First-principles data

HfZrO4 in Pc, vacancy of Hf next to interstitial H, an ordered alloy | HSE (remark: v_Hf–H_i(-5) may not be converged; v_Hf can rearrange into a lower defect) | pair binding energy (positive means attraction) for Fermi energy at the conduction band edge: 0.18 eV
α-Al2O3 in R-3c, Hf on Al's site next to Zn on Al's site | r²SCAN | pair binding energy (positive means attraction) for Hf(Al)¹⁺ + Zn(Al)¹⁺ ⇌ (Hf(Al)-Zn(Al))²⁺: -0.31 eV | pair binding energy (positive means attraction) for Hf(Al)¹⁺ + Zn(Al)⁰ ⇌ (Hf(Al)-Zn(Al))¹⁺: 0.17 eV | pair binding energy (positive means attraction) for Hf(Al)¹⁺ + Zn(Al)¹⁻ ⇌ (Hf(Al)-Zn(Al))⁰: 0.77 eV | pair binding energy (positive means attraction) for Hf(Al)⁰ + Zn(Al)¹⁻ ⇌ (Hf(Al)-Zn(Al))¹⁻: 0.22 eV
argutite (germanium dioxide), oxygen divacancy | PBE0 (remark: v_O–v_O(+4) may not be converged) | pair binding energy (positive means attraction) for V(O)²⁺ + V(O)²⁺ ⇌ (V(O)-V(O))⁴⁺: -0.57 eV
4H-SiC in P63mc, Al on Si's site next to O on C's site | HSE | pair binding energy (positive means attraction) for Fermi energy at the valence band edge: 1.66 eV | pair binding energy (positive means attraction) for Fermi energy at mid-gap: 1.82 eV | pair binding energy (positive means attraction) for Fermi energy at the conduction band edge: 0.75 eV | pair binding energy (positive means attraction) for neutral pair from neutral constituents: 3.48 eV
alpha-quartz silica in #154, Si-site Sn complexed with Na in an interstitial position | HSE | pair binding energy (positive means attraction) for neutral pair from neutral constituents: 2.66 eV
zincblende indium phosphide, P-site Se complexed with In-site Sn | HSE | pair binding energy (positive means attraction) for Fermi energy at the valence band edge: -0.53 eV | pair binding energy (positive means attraction) for Fermi energy at mid-gap: -0.53 eV | pair binding energy (positive means attraction) for Fermi energy at the conduction band edge: -0.34 eV | pair binding energy (positive means attraction) for neutral pair from neutral constituents: -0.34 eV
monoclinic zirconia, F in an interstitial position complexed with H in an interstitial position | r²SCAN (remark: F_i–H_i can rearrange into a lower defect; the host may rearrange around F_i(0); F_i can rearrange into a lower defect) | pair binding energy (positive means attraction) for Fᵢ⁰ + Hᵢ¹⁺ ⇌ (Fᵢ-Hᵢ)¹⁺: 0.31 eV
monoclinic gallium oxide, Ga-site Hf complexed with Ga-site In | HSE | pair binding energy (positive means attraction) for Hf(Ga)¹⁺ + In(Ga)⁰ ⇌ (Hf(Ga)-In(Ga))¹⁺: 0.00 eV